Computed values

With DFT-LDA, we obtain for a Sr-for-Y substitution in Y$_{2}$CaO$_{4}$ (Cmcm) (on 1 of 8 sublattice sites) a net μ$_{spin}$ per cell of 0.988 Bohr magnetons and a largest local spin magnetic moment μ$_{spin}$ of 0.376 Bohr magnetons.

Calculations on a Ca-for-Y substitution in ScYO$_{4}$ (Cm) (on 1 of 4 sublattice sites) with DFT-LDA yield a net μ$_{spin}$ per cell of 1 Bohr magnetons and a largest local spin magnetic moment μ$_{spin}$ of 0.106 Bohr magnetons.

Calculations on a Cs-for-K substitution in a sheet of OsKOCl$_{4}$ (on 1 of 4 sublattice sites) with rVV10 (remark: doubtful) yield a net μ$_{spin}$ per cell of 2.824 Bohr magnetons.

With DFT-LDA, we obtain for a neutral Li interstitial in TlGeSbBr6 (P312) (27-atom cell) (remark: doubtful) a net μ$_{spin}$ per cell of 0.253 Bohr magnetons and a largest local spin magnetic moment μ$_{spin}$ of 0.042 Bohr magnetons.

With HISS, we obtain for a Te-for-Bi substitution in BiCu$_{2}$O$_{4}$ (C2/c) (on 1 of 4 sublattice sites) a net μ$_{spin}$ per cell of 5 Bohr magnetons and a largest local spin magnetic moment μ$_{spin}$ of 0.745 Bohr magnetons.

Calculations on a Ru-for-Cu substitution in tetragonal copper cadmium germanium selenide (Ru doping level: 6.25%) with r2SCAN0 yield a net μ$_{spin}$ per cell of 3 Bohr magnetons and a largest local spin magnetic moment μ$_{spin}$ of 1.610 Bohr magnetons.

Calculations on Ti substituting for Ca in cubic CaSiO3 perovskite (Pm-3m) (1 in 8) with r2SCAN+D3(BJ) yield a net μ$_{spin}$ per cell of 2 Bohr magnetons and a largest local spin magnetic moment μ$_{spin}$ of 1.701 Bohr magnetons.

Calculations on a neutral Mg vacancy defect in CuMgKS$_{2}$ (P2/c) (cell size N$_{atoms}$ = 40) with r2SCAN meta-GGA (remark: doubtful) yield a net μ$_{spin}$ per cell of 2 Bohr magnetons.

Calculations on a neutral Ga vacancy defect in Ga$_{2}$Fe$_{6}$B (P31m) (cell size N$_{atoms}$ = 27) with DFT (PBEsol) (remark: doubtful) yield a net μ$_{spin}$ per cell of 38.67 Bohr magnetons.

With DFT-LDA, we obtain for a neutral C-on-Au antisite defect in AuKC$_{2}$ (P4/mmm) (cell size N$_{atoms}$ = 32) a net μ$_{spin}$ per cell of 1 Bohr magnetons and a largest local spin magnetic moment μ$_{spin}$ of 0.279 Bohr magnetons.

Calculations on As substituting for Te (site 2 of 2) in Ba4SeTe3 (Pmmm) (1 in 12) with DFT (PBEsol) yield a net μ$_{spin}$ per cell of 1 Bohr magnetons and a largest local spin magnetic moment μ$_{spin}$ of 0.507 Bohr magnetons.

With N12, we obtain for a neutral Y vacancy defect in FeYGe$_{2}$ (R-3m) (cell size N$_{atoms}$ = 32) (remark: not the ground state; doubtful) a net μ$_{spin}$ per cell of 9.444 Bohr magnetons.

Calculations on a Mn-for-Ge substitution in thortveitite-type indium digermanate (C2/m) (on 1 of 6 sublattice sites) with DFT (PBEsol) yield a net μ$_{spin}$ per cell of 3 Bohr magnetons and a largest local spin magnetic moment μ$_{spin}$ of 2.285 Bohr magnetons.

With r2SCAN+rVV10, we obtain for a Cu-for-Zn substitution (site 3 of 3) in Zn$_{5}$S$_{2}$Se$_{3}$ (Cm) (on 1 of 15 sublattice sites) (remark: doubtful) a net μ$_{spin}$ per cell of 0.447 Bohr magnetons and a largest local spin magnetic moment μ$_{spin}$ of 0.151 Bohr magnetons.

Calculations on a P-for-O substitution (site 3 of 3) in calciotantite (Ta$_{4}$CaO$_{11}$) (on 1 of 22 sublattice sites) with r2SCAN+D3(BJ) yield a net μ$_{spin}$ per cell of 1 Bohr magnetons and a largest local spin magnetic moment μ$_{spin}$ of 0.533 Bohr magnetons.

With r2SCAN meta-GGA, we obtain for a neutral Ga-on-As antisite defect (next to 1 Al and 3 Ga) in Al$_{4}$Ga$_{2}$As$_{3}$Sb$_{3}$ (P3m1) (cell size N$_{atoms}$ = 48) (remark: doubtful: the moment doesn't fit the electron count, so bands are partly filled on this k-mesh) a net μ$_{spin}$ per cell of 1.775 Bohr magnetons and a largest local spin magnetic moment μ$_{spin}$ of 0.286 Bohr magnetons.

Calculations on a Ge-for-Ga substitution (site 2 of 3) in AlGa$_{2}$Ag$_{3}$Se$_{6}$ (I-4) (on 1 of 4 sublattice sites) with PBEsol+D3 (remark: doubtful) yield a net μ$_{spin}$ per cell of 0.223 Bohr magnetons and a largest local spin magnetic moment μ$_{spin}$ of 0.036 Bohr magnetons.

With DFT (PBEsol), we obtain for a Sr-for-Rb substitution in vacancy-ordered double perovskite rubidium hexachlorostannate(IV) (on 1 of 8 sublattice sites) (remark: doubtful: the moment doesn't fit the electron count, so bands are partly filled on this k-mesh) a net μ$_{spin}$ per cell of 0.748 Bohr magnetons and a largest local spin magnetic moment μ$_{spin}$ of 0.240 Bohr magnetons.

With AM05, we obtain for an As-for-O substitution (site 2 of 2) in BeH$_{2}$O$_{2}$ (P2$_{1}$2$_{1}$2$_{1}$) (on 1 of 16 sublattice sites) a net μ$_{spin}$ per cell of 1 Bohr magnetons.

Calculations on a neutral Hg vacancy in Cd2HgZnSe4 (Amm2) (32-atom cell) with r2SCAN meta-GGA (remark: doubtful: the moment doesn't fit the electron count, so bands are partly filled on this k-mesh) yield a net μ$_{spin}$ per cell of 0.661 Bohr magnetons and a largest local spin magnetic moment μ$_{spin}$ of 0.132 Bohr magnetons.

With TM, we obtain for the neutral O interstitial in NiPt$_{7}$ (Fm-3m) (cell size N$_{atoms}$ = 32) (remark: doubtful) a net μ$_{spin}$ per cell of 6.585 Bohr magnetons.

With DFT-LDA, we obtain for a Sb-for-Se substitution (site 4 of 5) in Sn$_{4}$Ge$_{4}$S$_{3}$Se$_{5}$ (Pm) (on 1 of 10 sublattice sites) (remark: doubtful) a net μ$_{spin}$ per cell of 0.002 Bohr magnetons and a largest local spin magnetic moment μ$_{spin}$ of 0.000 Bohr magnetons.

Calculations on a Nb-for-Mg substitution in rock-salt magnesium selenide (Fm-3m) (on 1 of 16 sublattice sites) with r2SCAN meta-GGA yield a net μ$_{spin}$ per cell of 2.999 Bohr magnetons and a largest local spin magnetic moment μ$_{spin}$ of 2.048 Bohr magnetons.

With r2SCAN meta-GGA, we obtain for an As-for-Zn substitution (6-fold site) in dizinc titanate (Zn$_{2}$TiO$_{4}$) (P4$_{3}$22) (on 1 of 8 sublattice sites) a net μ$_{spin}$ per cell of 1 Bohr magnetons and a largest local spin magnetic moment μ$_{spin}$ of 0.419 Bohr magnetons.